DFT results

When Sc₆O (P3̄1m, no. 162) (-3% uniaxial strain along [0001]) is calculated with SevenNet-l3i5 (machine-learned potential) (remark: without LO-TO splitting), the top optical phonon is 443 cm⁻¹.

We ran DFT (PBEsol) on AlCu₂BS₄ (I4̄, no. 82) (+0.8% biaxial strain in the (001) plane) (remark: without LO-TO splitting) and found that its top optical phonon is 612 cm⁻¹.

When PbGe₈Si₃ (P3m1, no. 156) (+2.25% shear strain between [1-100] and [11-20]) is calculated with GFN1-xTB (tight binding) (remark: without LO-TO splitting), the top optical phonon is 374 cm⁻¹.

We ran PET-MAD-S 1.6+D3(BJ) (machine-learned potential) on Mg₄CsPAs₂ (P4/mmm, no. 123) (remark: without LO-TO splitting) and found that its top optical phonon is 329 cm⁻¹.

We ran MACE-MPA-0 (machine-learned potential) on Co₂EuGe₂ (I4/mmm, no. 139) (remark: without LO-TO splitting) and found that its top optical phonon is 270 cm⁻¹.

We ran HSEsol on NbSi₂ (Cmcm, no. 63) (remark: without LO-TO splitting) and found that its top optical phonon is 454 cm⁻¹.

We ran HSE06 hybrid DFT on CuPt₂Zr (I4/mmm, no. 139) (remark: without LO-TO splitting) and found that its top optical phonon is 211 cm⁻¹.

We ran DFT (PBEsol) on Al₂In₂P₃As (R3m, no. 160) (on the lattice of In2Ga2P3As) (remark: without LO-TO splitting) and found that its top optical phonon is 433 cm⁻¹.